Task: estimate the rev-vdW-DF2//r2SCAN+rVV10 result for the reaction Si-O-H* + SiH(NMe2)3 → Si-O-SiH(NMe2)2* + HNMe2 (next cycle's ligand exchange; following O-H* + SiCl4 → O-SiCl3* + HCl and then O-SiCl3* + H2O → O-SiCl2(OH)* + HCl and then O-SiCl2(OH)* + H2O → O-SiCl(OH)2* + HCl and then O-SiCl(OH)2* + H2O → O-Si(OH)3* + HCl; the grafted Si is bonded to one O of the surface) on α-cristobalite SiO$_{2}$(101) with a single-silanol density of 4.9 nm⁻² (1.63 nm² cell) (remark: r2SCAN+rVV10 missed its lab check on barriers).
Answer: forward barrier from the adsorbed state 0.62 eV, transition-state energy relative to the separated reactants -0.48 eV, back-reaction barrier from the surface-bound products 0.68 eV and overall barrier E$_{b}$ (biggest climb from any state to a downstream state, up to and including desorption) 0.62 eV

Q: What does HSE06-D3(BJ)//r2SCAN+rVV10 with a CCSD(T) cluster correction give for the etch step (*Si)(*SiH)2Si• + CH2F2(g) → (*Si)(*SiH)2SiF + CH2F(g) (the dangling bond taking F from CH2F2) on H-Si(110) surface with each top Si atom singly terminated (1.25 nm² cell) (remark: this method missed its lab check on barriers; semilocal DFT tends to lower or remove radicals' barriers)?
A: The forward barrier from the adsorbed state is 1.39 eV, the transition-state energy relative to the separated reactants is 1.26 eV, the energy barrier for the back reaction from the adsorbed product complex is 1.97 eV and the max(E$_{later}$ − E$_{earlier}$) over all pairs of states on the reaction pathway, desorption included is 1.39 eV.

Task: estimate the RPBE//r2SCAN+rVV10 result for the etch step (*Ge)(*GeH)GeF2 + HF(g) + H2O(g) → (*GeH)GeF3 + *GeH + H2O(g) (HF breaking the Ge-Ge back bond, with H2O as the proton's relay; once the site has reacted with 1 HF) on H-Ge(110) surface with each top Ge atom singly terminated (1.36 nm² cell) (remark: r2SCAN+rVV10 missed its lab check on barriers; a higher saddle may lie on the way; other bonds change too).
Answer: forward barrier from the adsorbed state 4.78 eV, transition-state energy relative to the separated reactants 4.31 eV and energy barrier for the back reaction from the adsorbed product complex 3.81 eV